Simulation summary

AlN (wurtzite), Mg content 8.33% and Hf content 8.33% of cation sites, stress-free, one quasi-random Al40Mg4Hf4N48 cell
functional: r²SCAN
√(C33^D/ρ): 9.17 km/s

wurtzite AlN with Be on 25% of the cation sites and Hf on 25% of the cation sites, stress-free, one quasi-random Al24Be12Hf12N48 cell
functional: r2SCAN+rVV10
√(C33^D/ρ): 7.14 km/s

AlN (wurtzite), Zn content 16.7% and Ge content 16.7% of cation sites, stress-free, one quasi-random Al32Zn8Ge8N48 cell
functional: GGA-PBEsol
√(C33^D/ρ): 9.35 km/s

wurtzite-structure Al₀.₆₇Sc₀.₃₃N with 16.7% of its cation sites occupied by Ga, (0001) film at -2% biaxial strain, one quasi-random Al24Sc16Ga8N48 cell
functional: r²SCAN
remark: not checked against measurements
√(C33^D/ρ): 8.72 km/s

wurtzite ZnO:Ga with 4.17% cation-site substitution and 2.08% of cation sites vacant for charge compensation, stress-free, one quasi-random Zn45Ga2O48 cell
functional: r²SCAN
remark: not checked against measurements
√(C33^D/ρ): 6.30 km/s

GaN (wurtzite), Mg content 4.17% and Zr content 4.17% of cation sites, stress-free, one quasi-random Ga44Mg2Zr2N48 cell
functional: HSE
remark: not checked against measurements
√(C33^D/ρ): 7.90 km/s

wurtzite GaN with Lu on 41.7% of the cation sites, stress-free, one quasi-random Ga28Lu20N48 cell
functional: LDA
remark: not checked against measurements
√(C33^D/ρ): 5.28 km/s

AlN (wurtzite), Mg content 16.7% and Zr content 16.7% of cation sites, stress-free, one quasi-random Al32Mg8Zr8N48 cell
functional: GGA-PBEsol
√(C33^D/ρ): 8.38 km/s